C15 HfZn2 (Fd-3m), +1.6% biaxial strain in the (001) plane by PBEsol → crystal density 10.65 g/cm3, average nearest-neighbor distance 2.700 Å, shortest center-to-vertex distance in the Zn coordination polyhedron 2.562 Å, maximum first-shell bond length around zinc 2.598 Å, strain perpendicular to the (001) plane -1.229 %